{"compound": "O vacancy with added H near the amorphous Al2O3/amorphous InGaZnO4 interface", "system": "2.0 Å into the amorphous Al2O3 from interface 2", "method": "hybrid DFT (HSE06)", "remark": "one site in one model; a lower structure may be missing; the passivant doesn't stay bonded at the defect; includes a wider rearrangement of the stack; not checked against measurements", "E_b(H) at constant q = +2 (vs. free H atom, E_b > 0 means bound) [eV]": 1.16}
{"compound": "O vacancy with one extra H atom near the interface between (001)-oriented bixbyite In2O3 and an amorphous Al2O3 overlayer", "system": "7.3 Å into the bixbyite In2O3 from interface 1", "method": "hybrid DFT (HSE06)", "remark": "one site in one model; the passivant doesn't stay bonded at the defect; not checked against measurements", "E_b(H) at constant q = +2 (vs. free H atom, E_b > 0 means bound) [eV]": 1.82}
{"compound": "Si(110)/SiO2 interface", "system": "Si dangling bond (backed by three Si, a centre of the Pb family) with added H near the interface, 0.8 Å into the Si from interface 2", "method": "hybrid DFT (HSE06)", "remark": "one site in one model; a lower structure may be missing; this method missed its lab check", "E_b(H) at constant q = 0 (vs. free H atom, E_b > 0 means bound) [eV]": 3.36, "H binding energy with respect to the isolated atom, Fermi energy at the valence-band edge of Si (positive if binding is favourable) [eV]": 3.19, "binding energy relative to an isolated H atom with the Fermi level at Si midgap (positive = bound) [eV]": 3.36, "binding energy E_b with respect to a free H atom (E_F at the Si CBM, E_b > 0 if bound) [eV]": 3.36}
{"compound": "a C dangling bond (backed by three Si) with added H near the interface of nitrided SiO2 on the polar faces of 4H-SiC", "system": "1.0 Å into the 4H-SiC from interface 2, the C face, (000-1), of 4H-SiC against nitrided SiO2", "method": "hybrid DFT (HSE06)", "remark": "one site in one model; a lower structure may be missing; this method missed its lab check", "E_b(H) at constant q = 0 (vs. free H atom, E_b > 0 means bound) [eV]": 4.32, "H binding energy E_b (vs. free atom, positive = bound, E_F at the 4H-SiC VBM) [eV]": 4.32, "H binding energy E_b (free-atom reference, positive if bound, E_F at 4H-SiC midgap) [eV]": 4.32, "energy cost of removing the bound H as a free atom with E_F at the conduction band edge of 4H-SiC [eV]": 2.89}
{"compound": "an O vacancy with added H near the interface of amorphous Al2O3 on amorphous InGa3Zn2O8", "system": "0.4 Å into the amorphous Al2O3 from interface 2", "method": "hybrid DFT (HSE06)", "remark": "one site in one model; includes a wider rearrangement of the stack; not checked against measurements", "E_b(H) at constant q = +1 (vs. free H atom, E_b > 0 means bound) [eV]": 4.03}
{"compound": "W_In with added H near the a-HfO2/a-In3GaZn2O8 interface", "system": "1.3 Å into the amorphous In3GaZn2O8 from interface 1", "method": "hybrid DFT (HSE06)", "remark": "one site in one model; includes a wider rearrangement of the stack; not checked against measurements", "E_b(H) at constant q = +2 (vs. free H atom, E_b > 0 means bound) [eV]": 2.20, "E_b(H) at constant q = +1 (vs. free H atom, E_b > 0 means bound) [eV]": 2.17}
{"compound": "Al on In's site with added H near the interface of amorphous Al2O3 on amorphous In3GaZn2O8", "system": "6.6 Å into the amorphous In3GaZn2O8 from interface 1", "method": "HISS", "remark": "one site in one model; not checked against measurements", "binding energy of H relative to a free H atom (positive if bound), Fermi level at midgap of amorphous In3GaZn2O8 [eV]": 4.51, "E_bind of H (isolated-atom reference, positive = stable against loss of the atom), E_F at the amorphous In3GaZn2O8 CBM [eV]": 2.92}
{"compound": "V_O + H near the interface of a-SiO2 on a-InGaZnO4 (model 2)", "system": "0.5 Å into the amorphous InGaZnO4 from interface 2", "method": "hybrid DFT (HSE06)", "remark": "one site in one model; not checked against measurements", "E_b(H) at constant q = +1 (vs. free H atom, E_b > 0 means bound) [eV]": 4.23}
{"compound": "a Ga dangling bond (backed by two As and one O) with added H near the interface of Al2O3 on cation-terminated In0.5Ga0.5As(001)", "system": "0.4 Å into the In0.5Ga0.5As from interface 1, the upper cation-terminated (001) face of In0.5Ga0.5As against Al2O3", "method": "hybrid DFT (HSE06)", "remark": "one site in one model; a lower structure may be missing; not checked against measurements", "E_b(H) at constant q = 0 (vs. free H atom, E_b > 0 means bound) [eV]": 3.06, "binding energy (BE) relative to gas-phase atomic H (E_F − E_VBM = 0 in In0.5Ga0.5As, positive means bound) [eV]": 2.22, "H binding energy relative to the gas-phase atom (positive when bound, E_F midway between the VBM and CBM of In0.5Ga0.5As) [eV]": 2.48, "H binding energy E_b (free-atom reference, positive if bound, E_F at the In0.5Ga0.5As CBM) [eV]": 2.73}